First-principles data

We ran PET-OMat-S (machine-learned potential) on lanthanum copper phosphide (LaCuP$_{2}$) (I$\bar{4}$m2) and found that its bulk modulus B$_{0}$ is 86 GPa.

We ran DFT-PBEsol on NbRh2Cu (P4/mmm) and found that its bulk modulus B$_{0}$ is 246 GPa.

We ran DFT-HSE06 on BaAl2Sn2 (I4/mmm) (remark: doubtful: it relaxed to a cell whose proportions differ from the given one's by over 8%) and found that its bulk modulus B$_{0}$ is 38 GPa.

We ran DFT-PBEsol on GaInP$_{2}$O$_{8}$ (C2) and found that its bulk modulus B$_{0}$ is 14 GPa.

We ran DFT-PBEsol on Al$_{4}$B$_{2}$As$_{3}$Sb$_{3}$ (P3m1) and found that its bulk modulus B$_{0}$ is 65 GPa.

When GaB$_{3}$As$_{2}$BiSb (Cm) is calculated with PET-OMat-S (machine-learned potential), the bulk modulus B$_{0}$ is 77 GPa.

When strontium magnesium oxide (SrMg$_{7}$O$_{8}$) (P3m1) is calculated with MACE-MPA-0+D3(BJ) (machine-learned potential), the bulk modulus B$_{0}$ is 107 GPa.

We ran SevenNet-l3i5 (machine-learned potential) on BaCdAu$_{2}$Zn intermetallic (F222) and found that its bulk modulus B$_{0}$ is 47 GPa.

We ran PET-MAD-S 1.6 (machine-learned potential) on Y2PbSnO6 (R-3) and found that its bulk modulus B$_{0}$ is 116 GPa.

We ran DFT (LDA) on Cu$_{2}$TeI$_{6}$ (R$\bar{3}$) and found that its bulk modulus B$_{0}$ is 19 GPa.

When Al$_{2}$CO (R$\bar{3}$m) is calculated with PET-OMAD-S+D3(BJ) (machine-learned potential), the bulk modulus B$_{0}$ is 200 GPa.

When magnesium beryllium zinc oxide (MgBeZn$_{2}$O$_{4}$) (I$\bar{4}$2m) is calculated with DFT-PBEsol, the bulk modulus B$_{0}$ is 153 GPa.